{"compound": "rhombohedral indium gallium zinc oxide (ZnInGaO₄)", "space_group": "R3m", "method": "HSEsol", "magnetic moment [μB/atom]": 0.00}
{"compound": "orthorhombic AuBa₂Rh", "space_group": "Amm2", "method": "r2SCAN+rVV10", "magnetic moment [μB/atom]": 0.00}